First-principles data

LAK on r²SCAN geometries gives an O atom (bonded to 3 In and 1 Zn; 3.46 Å from the defect) at an O vacancy holding one H (charge +1; as H on metal; the missing O was bonded to 4 In; nearest metals In at 2.0 Å, In at 2.3 Å, In at 2.5 Å, In at 2.9 Å and Zn at 3.4 Å) in amorphous In-Zn oxide (In:Zn = 5:1) (remark: such values missed their lab check; a learned potential made the glass) a ¹⁷O quadrupole coupling constant (C_Q) of 2.52 MHz.
r2SCAN meta-GGA predicts that an O atom (bonded to 3 Ga; 3.66 Å from the defect) at an O vacancy (charge +2; the missing O was bonded to 2 Ga and 1 Zn; nearest metals Ga at 1.6 Å, Ga at 2.4 Å, Zn at 2.8 Å, Ga at 3.4 Å and Ga at 3.6 Å) in amorphous gallium-zinc oxide (5:1 Ga:Zn) (remark: such values missed their lab check; a learned potential made the glass) has a ¹⁷O quadrupole coupling constant (C_Q) of 4.82 MHz and an electric field gradient asymmetry parameter of 0.39.
LAK on r²SCAN geometries predicts that an O atom (bonded to 1 In and 3 Ga; 2.87 Å from the defect) at an O vacancy (charge 0; the missing O was bonded to 1 In and 2 Ga; nearest metals Ga at 1.7 Å, Ga at 2.0 Å, In at 2.4 Å, In at 2.9 Å and Ga at 3.7 Å) in amorphous indium-gallium oxide (2:1 In:Ga) (remark: such values missed their lab check; a learned potential made the glass; it may ionize in a larger cell) has a ¹⁷O quadrupole coupling constant (C_Q) of 2.11 MHz.
r2SCAN meta-GGA gives an O atom (bonded to 2 Ga and 2 Zn; 2.59 Å from the defect) at an O vacancy holding one H (charge -1; as H on metal; the missing O was bonded to 2 Ga and 1 Zn; nearest metals Ga at 1.5 Å, Ga at 1.5 Å, Zn at 2.1 Å, Zn at 3.5 Å and Zn at 3.6 Å) in amorphous indium gallium zinc oxide with an atomic ratio of In:Ga:Zn = 1:4:1 (remark: such values missed their lab check; a learned potential made the glass; metals trap two of the electrons, and in HSE06 such forms are almost never as stable as charge +1; the sign means little, as η is near 1) a ¹⁷O quadrupole coupling constant (C_Q) of -3.08 MHz and an electric field gradient asymmetry parameter of 0.97.
LAK on r²SCAN geometries gives an O atom (bonded to 1 Ga and 3 Zn; 3.76 Å from the defect) at interstitial H (charge -1; as H on metal; nearest metals Zn at 1.7 Å, Zn at 1.7 Å, Ga at 3.1 Å, Ga at 3.2 Å and Ga at 3.4 Å) in amorphous Ga-Zn oxide (Ga:Zn = 1:1) (remark: such values missed their lab check; a learned potential made the glass; usually not the lowest form at this charge) a ¹⁷O quadrupole coupling constant (C_Q) of -2.43 MHz.
HSE06 on r²SCAN geometries gives an O atom (bonded to 2 In and 1 Ga; to 2 In and 2 Ga without the defect; 3.11 Å from the defect) at interstitial H (charge +1; as a hydroxyl; nearest metals Ga at 2.6 Å, Zn at 2.6 Å, In at 2.7 Å, In at 2.7 Å and In at 2.7 Å) in amorphous indium gallium zinc oxide with an atomic ratio of In:Ga:Zn = 2:3:1 (remark: such values missed their lab check; a learned potential made the glass; the structure isn't a minimum in HSE06; includes a lasting rearrangement of the glass) a ¹⁷O quadrupole coupling constant (C_Q) of 5.68 MHz.
LAK on r²SCAN geometries gives an O atom (bonded to 1 In, 1 Ga and 1 Zn; 2.63 Å from the defect) at an O vacancy holding one H (charge +1; as H on metal; the missing O was bonded to 1 In and 2 Ga; nearest metals Ga at 1.7 Å, Ga at 2.1 Å, In at 2.5 Å, Ga at 3.0 Å and Zn at 3.6 Å) in amorphous In-Ga-Zn oxide (In:Ga:Zn = 3:2:1) (remark: such values missed their lab check; a learned potential made the glass) a ¹⁷O quadrupole coupling constant (C_Q) of 5.62 MHz.
LAK on r²SCAN geometries predicts that an O atom (bonded to 2 In and 2 Zn at 2.02 to 2.13 Å) in amorphous indium-zinc oxide (2:1 In:Zn) (defect-free, quenched sample 6) (remark: such values missed their lab check; a learned potential made the glass) has a ¹⁷O quadrupole coupling constant (C_Q) of -2.73 MHz.